First-principles data

compound, symmetry, system, functional, remark, calculated band gap [eV], experimental value
triclinic Zr4Zn2O, P-1, -, DFT-HSE06, -, 0.00, -
MnFe3Sn2F12, C2, -, HISS, "doubtful: the cells may differ in a second way, such as a distortion that only some of them made, so their differences needn't come from the stated change", 4.60, -
tetragonal SrRu2Ge2, I4/mmm, -, TASK, -, 0.00, -
Ti6CuTe2, -, "(10-10) film, about 12 Å thick (on the ordered crystal's own axes), with Zr for the outermost Ti", DFT-r2SCAN, -, 0.00, -
tetragonal AgCu3 (110), P4/mmm, thickness t = 5.7 Å, DFT-HSE06, -, 0.00, -
Cs2SbOF5, I4mm, -, r2SCAN+D3(BJ), -, 3.97, -
monoclinic Na9Ag3Sb4O16, P2, -, PBEsol+D3(BJ), -, 0.73, -
β-copper monoiodide, P-3m1, "nanosheet, 3-layer slab", v2-sregTM, -, 2.01, bulk CuI (F-43m): band gap 2.95 eV (298 K)
tetragonal CdSiN2, I-42d, -, r2SCAN-L, -, 2.02, -
rhombohedral Ca2BiSb (11-20), R3m, thickness t = 7.3 Å, MS-B86bl, doubtful: the gap is so narrow that the bands may be crossed or inverted, 0.02, -
monoclinic Au4Ag2Sn3, C2/m, -, DFT (LDA), -, 0.00, -
trigonal K2AgVCl6 (10-10), P-3m1, thickness t = 11.9 Å, DFT-PBEsol, -, 0.00, -